First-principles data

crystal  space group  system  method  result
cubic aluminum  Fm-3m, no. 225  A-type step on the (111) surface, no reconstruction, monolayer-high, from the (335) vicinal surface with 9.0 Å wide terraces  DFT-PBEsol  reduction in step energy per period due to relaxation 26 meV; number of extra broken bonds per step period relative to the terraces (3.41 Å cutoff) 2; repeat distance along the step 2.84 Å; step height h 2.32 Å
RuAl  Pm-3m  step along [1-10] on the (110) surface, unreconstructed, one layer high, from the vicinal (3 3 -1) surface with terraces 8.9 Å wide, second lowest-energy edge termination in PBEsol at midway chemical potentials, whose least coordinated atom is Ru with 7 neighbours, with 0.5 fewer Al atoms per period than the crystal and its terraces would have  DFT-PBEsol  reduction in step energy per period due to relaxation 297 meV; number of extra broken bonds per step period relative to the terraces (3.09 Å cutoff) 4; repeat distance along the step 4.21 Å; step height h 2.11 Å
cobalt disilicide  -  A-type step on the (111) surface, unreconstructed fluorite lattice, single-height step modelled by a stepped (113) surface, terraces 5.4 Å across capped by a whole Si-Co-Si triple layer, third most favourable edge in PBEsol with chemical potentials halfway between their limits, 4-coordinate Co as the most undercoordinated atom, 1 Si atom missing per repeat compared with the bulk and terraces  DFT-PBEsol  reduction in step energy per period due to relaxation 135 meV; number of extra broken bonds per step period relative to the terraces (2.76 Å cutoff) 2.67; repeat distance along the step 3.76 Å; step height h 3.07 Å
nickel disilicide  -  A-type step on the (111) surface, unreconstructed fluorite lattice, single-height step modelled by a stepped (113) surface, terraces 5.5 Å across capped by a whole Si-Ni-Si triple layer, third most favourable edge in PBEsol with chemical potentials halfway between their limits, 4-coordinate Ni as the most undercoordinated atom, 1 Si atom missing per repeat compared with the bulk and terraces  DFT-PBEsol  reduction in step energy per period due to relaxation 183 meV; number of extra broken bonds per step period relative to the terraces (2.80 Å cutoff) 2.67; repeat distance along the step 3.81 Å; step height h 3.11 Å
cubic titanium nitride  Fm-3m, no. 225  close-packed A-type step (square microfacet) on the N-terminated (111) surface, stepped (112) surface, terraces 6.9 Å across, non-reconstructed one-layer step, edge termination of second-lowest PBEsol formation energy with chemical potentials halfway between their limits, most undercoordinated atom Ti (3 neighbors), depleted in N by 1.3 atoms per repeat length relative to bulk and terraces  DFT-PBEsol  reduction in step energy per period due to relaxation -2076 meV; number of extra broken bonds per step period relative to the terraces (2.53 Å cutoff) 0.0; repeat distance along the step 2.98 Å; step height h 2.43 Å
Rh  Fm-3m  B step (close-packed, with a triangular microfacet) on the (111) surface, unreconstructed, one layer high, from the vicinal (553) surface with terraces 10.0 Å wide  DFT-PBEsol  reduction in step energy per period due to relaxation 91 meV; number of extra broken bonds per step period relative to the terraces (3.20 Å cutoff) 2; repeat distance along the step 2.67 Å; step height h 2.18 Å